Within transition-state theory on r2SCAN+rVV10, one H2 molecule in amorphous phase of ZnSnO3 (at one cell's bottleneck, centred 1.66 Å from the nearest atom of the undisturbed glass, closest contact H to O 1.68 Å) (remark: not checked against measurements; a learned potential made the glass; for the intact gas, which may also react with the glass; the gas reacts beyond the saddle; the energy may include a settling of the glass; a lower path may be missing; uncertain by an order of magnitude or more; a real film may be far more permeable) is found to have a log10 of the permeability in mol/(m s Pa) (that cell's, dilute gas, 25 °C) of -46.3, a log10 of the permeability in mol/(m s Pa) (that cell's, dilute gas, 200 °C) of -34.1 and a log10 of the permeability in mol/(m s Pa) (that cell's, dilute gas, 400 °C) of -28.0.

Within RPBE on r2SCAN geometries, vacancy-mediated Os diffusion in Mo3Al in Pm-3n (on Mo's site, paired with a vacancy of Mo) (remark: the same calculation in r2SCAN missed its lab check; an upper bound) is found to have an activation energy of diffusion at a fixed vacancy concentration of 2.90 eV.